Calculated properties

With RPBE, we obtain for a (11-20) film of Li3InGa (about 9 Å thick, with Al for the outermost In) a vacuum work function of 3.65 eV. With PBEsol, we obtain for the Sc₂PtZn (110) surface (Fm3̄m, No. 225) (9.3 Å thick film) a vacuum work function of 3.71 eV. With PBEsol, we obtain for the AuSn₂ (001) surface (I4/mmm, No. 139) (12.9 Å thick film) a vacuum work function of 4.34 eV. With rev-vdW-DF2, we obtain for a sheet of GeSb2Te4 (R3m) (2 layers) (remark: doubtful) a vacuum work function of 4.40 eV. With PBEsol, we obtain for the Li₂AgP (0001) surface (P6₃/mmc, No. 194) (11.5 Å thick film) a vacuum work function of 1.89 eV. With revPBE, we obtain for a (100)-cut slab of MgFeF₄ (t_film ≈ 10 Å, surface ∥ parent {110}_tet, H replacing the outermost F) a vacuum work function of 4.55 eV. Calculations on the RuNiCu (110) surface (I4mm, No. 107) (9.1 Å thick film) with r²SCAN yield a vacuum work function of 4.69 eV. Calculations on the PdAu₄ (001) surface (C2/m, No. 12) (12.0 Å thick film) with PBEsol yield a vacuum work function of 5.17 eV. With PBEsol, we obtain for a (112̄0)-cut slab of vanadium(II) selenide (thickness ≈ 7 Å) (remark: not the ground state) a vacuum work function of 4.38 eV. With PBE, we obtain for the corundum divanadium trioxide (0001) surface (R3̄c, No. 167) (4.7 Å thick film) a vacuum work function of 2.66 eV. Experimentally, V2O3 (R-3c) has a work function of 4.9 eV (photoemission spectroscopy). With LDA, we obtain for a free-standing 2D crystal of PtSTe (P6₃mc, No. 186) (1 layer thick) (remark: doubtful) a vacuum work function of 4.35 eV. With PBEsol, we obtain for a (001)-cut slab of elemental tin (thickness ≈ 9 Å) a vacuum work function of 4.04 eV.